First-principles data

| compound | space group | case | functional | gold vacancy energy E_vac with the random-phase approximation (RPA) correction [eV] |
|---|---|---|---|---|
| AuSrBaGe3 | Fmmm, orthorhombic | neutral Au-site vacancy | r²SCAN with the RPA's correction | 1.33 |